PET-OMat-S (machine-learned potential) run on Si3GeC2 (010) surface in Cc, #9, 15.2 Å slab finished: E_surf = 1.32 J/m2
r2SCAN+rVV10 run on Hf3SSe5 in P3m1, neutral S vacancy, 63-atom cell (remark: doubtful) finished: total magnetic moment per cell = 0.005 μ_B
PBE run on TaMoCN (11-20) surface in P3m1, #156, 5.9 Å slab finished: E_surf = 2.40 J/m2
PBE+D3(BJ) run on HfS3 (hafnium sulfide) in P2_1/m, #11 finished: ΔEf = -1.36 eV atom⁻¹